Calculated properties

We ran r2SCAN on Zr31SiN32 (No. 221) and found that its bulk modulus is 258 GPa.

When SmRhO3 (Pnma) is calculated with r2SCAN, the bulk modulus is 205 GPa.

When Y4AlSe2 (Cmcm) is calculated with r2SCAN, the bulk modulus is 68 GPa.

When Ti2NiAl3 (P4/mmm) is calculated with r2SCAN, the bulk modulus is 135 GPa.

We ran r2SCAN on HoNiGe3 (No. 65) and found that its bulk modulus is 109 GPa.

We ran r²SCAN+U on Na5Mn2(CO3)2(PO4)2 (No. 2) and found that its bulk modulus is 61 GPa.

When Ag2MgSiSe3S (No. 7) is calculated with r2SCAN, the bulk modulus is 53 GPa.

We ran r2SCAN on Y2ZrO5 (No. 14) and found that its bulk modulus is 146 GPa.

When Mg5Pd6Si (No. 65) is calculated with r2SCAN, the bulk modulus is 110 GPa.

When FeGaAl (No. 129) is calculated with r2SCAN, the bulk modulus is 122 GPa.

We ran r2SCAN on Ta3Be2 (No. 127) and found that its bulk modulus is 195 GPa.

We ran r²SCAN+rVV10 on CoIn7As8S32 (No. 82) and found that its bulk modulus is 23 GPa.

We ran r²SCAN+rVV10 on SrZr(BO3)2 (No. 148) and found that its bulk modulus is 114 GPa.

When HfZn3 (No. 63) is calculated with r2SCAN, the bulk modulus is 115 GPa.

When YCu2Ge2 (I4/mmm) is calculated with r2SCAN, the bulk modulus is 111 GPa.

We ran r²SCAN+rVV10 on rubidium diselenite (Rb2Se2O5) (No. 1) and found that its bulk modulus is 21 GPa.

We ran r2SCAN on NbPdSi (No. 62) and found that its bulk modulus is 209 GPa.

We ran r²SCAN+U on Fe32O35 (No. 1) and found that its bulk modulus is 159 GPa.

When Ni4In (No. 87) is calculated with r2SCAN, the bulk modulus is 170 GPa.

When LiRhTe2 (No. 164) is calculated with r²SCAN+rVV10, the bulk modulus is 52 GPa.

When In2HfI6 (No. 148) is calculated with r²SCAN+rVV10, the bulk modulus is 14 GPa.

We ran r²SCAN+U+rVV10 on BiGaO3 (Pnma) and found that its bulk modulus is 190 GPa.

When RuIr2 (Immm) is calculated with r2SCAN, the bulk modulus is 368 GPa.

When CuAlTeSe (No. 9) is calculated with r2SCAN, the bulk modulus is 63 GPa.